Computed values

Sb2SSe2 (R3m) by LDA (remark: doubtful) -> harmonic mean of the directional hole effective masses 1.688 mₑ
CuPN2 (I-42d) by r2SCAN -> atomic volume 9.5 A^3/atom
zeta′-Au5Sn, +3% [0001]/[1-100] shear strain by PBEsol (remark: doubtful) -> strain energy per atom 1.759 meV atom⁻¹
Mg7S5Se2 (R-3m), -0.8% biaxial strain in the (0001) plane by mBJ -> harmonic mean of the directional hole effective masses 0.607 mₑ